First-principles data

Task: estimate the r2SCAN+SOC result for the (11-20) surface plane of Hf3TiP4 [P3m1, no. 156] (5.4 Å film).
Answer: density of states within about 0.2 eV of the Fermi level 0.416 states/eV per atom

Q: What does r²SCAN give for VO [P4/nmm]?
A: The density of states within about 0.2 eV of the Fermi level is 0.668 states/eV per atom and the mean Fermi velocity is 3.800 10⁵ m/s.

Task: estimate the r²SCAN result for the (100) surface plane of NbCoAl [Pnma, no. 62] (6.0 Å film).
Answer: density of states within about 0.2 eV of the Fermi level 0.999 states/eV per atom

Task: estimate the r2SCAN+SOC result for the (10-10) surface plane of Pd2Au3CuSn6 [P-3m1, no. 164] (3.6 Å film).
Answer: density of states within about 0.2 eV of the Fermi level 0.596 states/eV per atom

Task: estimate the HSE06 result for the (0001) surface plane of Pt2NiCu9 [P-3m1, no. 164] (18.8 Å film).
Answer: density of states within about 0.2 eV of the Fermi level 0.228 states/eV per atom

Q: What does r²SCAN give for the (110) surface plane of TaRhAl2 [P4/mmm, no. 123] (12.4 Å film) (remark: doubtful)?
A: The density of states within about 0.2 eV of the Fermi level is 0.461 states/eV per atom.

Task: estimate the LDA result for the (110) surface plane of Ti2VSn [P4/mmm, no. 123] (9.3 Å film).
Answer: density of states within about 0.2 eV of the Fermi level 1.379 states/eV per atom

Task: estimate the PBEsol result for the (010) surface of Sc6As2S [C2/m] (3.7 Å film).
Answer: density of states within about 0.2 eV of the Fermi level 1.384 states/eV per atom

Task: estimate the r2SCAN+SOC result for the (100) surface plane of SrCuPtGe2 [I-4m2, no. 119] (10.7 Å film) (remark: doubtful).
Answer: density of states within about 0.2 eV of the Fermi level 0.455 states/eV per atom

Task: estimate the HSE06 result for the (100) surface plane of TaPd2 [Immm, no. 71] (5.7 Å film).
Answer: density of states within about 0.2 eV of the Fermi level 0.784 states/eV per atom

Task: estimate the PBEsol result for Cs2HgBr [Cmcm, no. 63].
Answer: density of states within about 0.2 eV of the Fermi level 0.477 states/eV per atom, shear modulus (Hill average) 3.66 GPa, Young's modulus (Hill average) 9.52 GPa, Poisson's ratio (Hill average) 0.300, longitudinal speed of sound in a polycrystal 1.656 km/s and transverse speed of sound in a polycrystal 0.885 km/s

Q: What does PBEsol give for a slab model of the (110) surface of V4WRu (about 8 Å thick, with Os for the outermost Ru)?
A: The density of states within about 0.2 eV of the Fermi level is 0.962 states/eV per atom.